First-principles data

When AgBGe (P63/mmc) is calculated with rev-vdW-DF2, the density of states within about 0.2 eV of the Fermi level is 0.154 states/eV per atom. We ran DFT (r2SCAN) on LaCuO3 (R-3c) and found that its density of states within about 0.2 eV of the Fermi level is 0.258 states/eV per atom. We ran DFT (PBEsol) on L12 NbRu3 (at 5 GPa) and found that its density of states within about 0.2 eV of the Fermi level is 1.063 states/eV per atom and its mean Fermi velocity is 5.084 10⁵ m/s. We ran DFT (r2SCAN) on W4Ag3 (Fmm2) (-4.5% uniaxial strain along [001], other dimensions held) and found that its density of states within about 0.2 eV of the Fermi level is 0.541 states/eV per atom and its uniaxial stress, positive in tension is -15.84 GPa. When alpha-elemental gallium (biaxial ε_∥ = -1%, (100) plane) is calculated with LAK, the density of states within about 0.2 eV of the Fermi level is 0.199 states/eV per atom and the mean Fermi velocity is 8.305 10⁵ m/s. We ran DFT (PBEsol) on BaLa2Zr (P-6m2) and found that its density of states within about 0.2 eV of the Fermi level is 1.476 states/eV per atom. We ran DFT (PBEsol) on HfZrNbN3 (Imm2, no. 44) (-1% strain applied along the [100] axis) and found that its density of states within about 0.2 eV of the Fermi level is 0.321 states/eV per atom, its energy relative to the unstrained cell is 1.341 meV/atom and its uniaxial stress, positive in tension is -3.757 GPa. When Cu2ZnSiO4 (P-3m1) is calculated with optB88-vdW, the density of states within about 0.2 eV of the Fermi level is 0.363 states/eV per atom. When ScNi3 (Pm-3m, no. 221) (at the lattice parameters of ScPt3) is calculated with DFT (PBEsol), the density of states within about 0.2 eV of the Fermi level is 1.154 states/eV per atom, the mean Fermi velocity is 1.878 10⁵ m/s, the spin polarisation near the Fermi level is -55.37 %, the shear modulus (Hill average) is 36.87 GPa, the Young's modulus (Hill average) is 87.16 GPa and the elastic constant C11 is 84.49 GPa. When RuCrCoSi (F-43m) is calculated with DFT (PBEsol), the density of states within about 0.2 eV of the Fermi level is 0.572 states/eV per atom, the mean Fermi velocity is 1.978 10⁵ m/s, the spin polarisation near the Fermi level is 99.44 %, the shear modulus (Hill average) is 79.22 GPa, the Young's modulus (Hill average) is 215.8 GPa and the elastic constant C11 is 309.2 GPa. When CoPt2NiAl4 (I4mm) is calculated with r2SCAN+rVV10, the density of states within about 0.2 eV of the Fermi level is 0.349 states/eV per atom, the spin polarisation near the Fermi level is 5.92 % and the largest spin moment on one atom is 1.110 μB. We ran DFT (r2SCAN) on tantalum heminitride (P-3m1, no. 164) and found that its density of states within about 0.2 eV of the Fermi level is 0.368 states/eV per atom and its mean Fermi velocity is 6.764 10⁵ m/s. When MoAlN (P4/nmm, no. 129) is calculated with DFT (r2SCAN), the density of states within about 0.2 eV of the Fermi level is 0.408 states/eV per atom. We ran DFT-LDA on Sn2GePb5 (Pmm2, no. 25) (biaxial ε_∥ = +1%, (001) plane) and found that its density of states within about 0.2 eV of the Fermi level is 0.220 states/eV per atom. When Co3PtNi3 (R3m, no. 160) is calculated with revPBE, the density of states within about 0.2 eV of the Fermi level is 1.227 states/eV per atom, the spin polarisation near the Fermi level is -73.85 % and the largest spin moment on one atom is 1.710 μB. When W5Mo3 (P2, no. 3) (at 16 GPa) is calculated with DFT (r2SCAN), the density of states within about 0.2 eV of the Fermi level is 0.447 states/eV per atom.